{"compound": "Co4Ga3Al", "space_group": "R-3m", "system": "at 6 GPa", "method": "r2SCAN", "ΔV/V [%]": -2.754}
{"compound": "Al7Sb5As2", "space_group": "R3m, No. 160", "system": "at p = 4.5 GPa", "method": "HSE06", "ΔV/V [%]": -6.282}
{"compound": "Zr2WTi2C5", "space_group": "R-3m", "system": "at 8 GPa", "method": "r2SCAN", "ΔV/V [%]": -2.781}
{"compound": "Ru2Al3", "space_group": "I4/mmm, No. 139", "system": "at p = 5 GPa", "method": "r2SCAN", "ΔV/V [%]": -2.396}
{"compound": "Bi2RuFeO6", "space_group": "P4/mmm, No. 123", "system": "at p = 10 GPa", "method": "r2SCAN", "ΔV/V [%]": -4.619}
{"compound": "Nb2Mo2CN3", "space_group": "P3m1", "system": "at 6 GPa", "method": "r2SCAN", "ΔV/V [%]": -1.755}
{"compound": "MgCo2BiO6", "space_group": "R3, No. 146", "system": "at p = 8 GPa", "method": "r2SCAN", "ΔV/V [%]": -3.946}
{"compound": "Ti5Co3", "space_group": "P4/mmm", "system": "at 6 GPa", "method": "r2SCAN", "ΔV/V [%]": -3.834}
{"compound": "Be2SnPbAs4", "space_group": "I-4, No. 82", "system": "at p = 1 GPa", "method": "HSE06", "ΔV/V [%]": -1.461}
{"compound": "Sn2ZrPbO6", "space_group": "P4mm", "system": "at 7.5 GPa", "method": "HSE06", "ΔV/V [%]": -4.552}
{"compound": "EuCu2Si2", "space_group": "I4/mmm, No. 139", "system": "at p = 4 GPa", "method": "PBEsol", "ΔV/V [%]": -3.393}
{"compound": "Ca2IrZnC", "space_group": "P4/mmm", "system": "at 20 GPa", "method": "r2SCAN", "ΔV/V [%]": -17.39}
{"compound": "Fe3Co2Al3", "space_group": "R3m, No. 160", "system": "at p = 12 GPa", "method": "PBEsol", "ΔV/V [%]": -5.132}
{"compound": "AuAg6", "space_group": "R-3m", "system": "at 5 GPa", "method": "r2SCAN", "ΔV/V [%]": -4.056}
{"compound": "TaWMo2C4", "space_group": "P3m1, No. 156", "system": "at p = 4.5 GPa", "method": "r2SCAN", "ΔV/V [%]": -1.240}
{"compound": "MgV2O4", "space_group": "I41/amd", "system": "at 2.5 GPa", "method": "r2SCAN", "ΔV/V [%]": -1.298}
{"compound": "ordered Ge0.8Si0.2C", "space_group": "R3m, No. 160", "system": "at p = 8 GPa", "method": "r2SCAN+rVV10", "ΔV/V [%]": -9.167}
{"compound": "Ca4Zr3O10", "space_group": "I4/mmm, No. 139", "system": "at p = 6 GPa", "method": "HSE06", "ΔV/V [%]": -3.582}
{"compound": "ordered SnReSe2.5Te1.5", "space_group": "P3m1, No. 156", "system": "at p = 6 GPa", "method": "r2SCAN+rVV10", "ΔV/V [%]": -10.30}
{"compound": "Fe5Pt4Ni4", "space_group": "I4/m, No. 87", "system": "at p = 4 GPa", "method": "PBEsol", "ΔV/V [%]": -1.786}
{"compound": "N", "space_group": "C2/m, No. 12", "system": "at p = 2 GPa", "method": "HSE06+D3", "ΔV/V [%]": -21.43}
{"compound": "Fe3Co3Pd2", "space_group": "P4mm, No. 99", "system": "at p = 12 GPa", "method": "PBEsol", "ΔV/V [%]": -4.904}
{"compound": "ordered Ta0.5Nb0.5Au3Zn2", "space_group": "P4/mmm, No. 123", "system": "at p = 10 GPa", "method": "r2SCAN", "ΔV/V [%]": -5.492}
{"compound": "Cu3AsS4", "space_group": "I-42m, No. 121", "system": "at p = 6 GPa", "method": "r2SCAN", "ΔV/V [%]": -6.112}